compound; symmetry; functional; remark; result
AgFeV2O7; P-1; r2SCAN+U; -; theoretical band gap 1.69 eV
BiSc6S4; P63/mmc; r2SCAN+rVV10; the magnetic order is undecided; "largest atomic moment 0.14 μB; magnetisation 0.04 T; size of the spin polarisation at Fermi level 14 %; lead of parallel spins over the best other order -1 meV per magnetic atom"
monoclinic InSbSe; C2/m, #12; r2SCAN+rVV10; -; theoretical band gap 0.00 eV
tetragonal ZnPd7Sm8Sb16; I-4m2, #119; DFT-r2SCAN; -; volume 24.2 Å³ per atom